Calculated properties

r2SCAN+rVV10 shifted to the HSE06 gap gives K11Cd2Sb5 (space group P-1) an index of refraction at 589 nm for light polarized 14° from the c-axis of 3.07, a 589 nm refractive index along an indicatrix axis inclined at 27° to b of 3.21 and a n(589 nm) nearly ⊥ bc of 3.48.